{"compound": "SnAl₃Sc₄", "space_group": "Pmm2", "method": "r2SCAN meta-GGA", "lightness in the CIE L*a*b* color space": 74, "a*": -2, "b*": 5, "C*ab": 5}
{"compound": "Ir₃BaGe₂", "space_group": "P6/mmm", "method": "r2SCAN meta-GGA", "lightness in the CIE L*a*b* color space": 83, "a*": -5, "b*": 12, "C*ab": 13}